Simulation summary

- Ba2SrTi3O9 in Cm, #8, +1% (001) biaxial strain, out-of-plane dimension fixed: r2SCAN electron band mass 1.05 mₑ
- Cd4SeTe3 in P3m1, #156, biaxial ε∥ = +2%, (0001) plane: PBEsol electron band mass 0.05 mₑ